NH₃/graphene (one molecule, free-standing sheet, one C6 ring missing, 6 rim C replaced by O) (translocation transition state) was studied in r²SCAN+rVV10, where its guest-induced pore widening (mean lateral shift of the nearest atoms away from the guest) equals 0.03 Å, its maximum atomic displacement in the sheet equals 0.03 Å, its ΔE_def of the membrane equals 0.02 eV and its total m_spin equals 0.00 μ_B.